Calculated properties

At the r²SCAN level, monoclinic Sr<sub>3</sub>Li<sub>4</sub>Si<sub>2</sub>N<sub>6</sub> [C2/m] shows a modulus of rigidity (G) of 67.0 GPa, a modulus of elasticity in tension of 164 GPa, a Poisson's ratio ν of 0.22, a density of 3.91 g/cm^3, a bulk modulus of elasticity of 97.4 GPa and an elastic anisotropy (universal index) of 0.29.
According to r²SCAN, MgHfPd2Ga2 [P-3m1] has a modulus of rigidity (G) of 42.6 GPa, a modulus of elasticity in tension of 112 GPa, a Poisson's ratio ν of 0.32, a density of 9.18 g/cm^3, a bulk modulus of elasticity of 95.5 GPa and an elastic anisotropy (universal index) of 0.74.